Relaxed structures from a DFT study of the gas-phase ligand exchange TiH2Cl2 + SiH4 → TiH3Cl + SiH3Cl

They can include metastable forms and fragments. Learned potentials proposed many of the starting structures.

The products' complex (2 Cl, 6 H, 1 Si and 1 Ti atoms, singlet), relaxed in ωB97X-D3(BJ):
10
pbc="F F F"
Ti 0.538 -0.297 1.017
Cl 2.655 -0.672 1.36
Cl -1.718 0.924 0.466
H -0.084 0.053 2.543
H -0.034 -1.851 0.784
Si -0.556 0.455 -1.219
H 0.786 0.979 -0.144
H 0.024 -0.917 -0.674
H -1.562 -0.235 -2.074
H -0.048 1.562 -2.059
